Calculated properties

## (0001) rhombohedral YOF surface in R-3m, 18.8 Å film
PBE results
ionization energy: 6.09 eV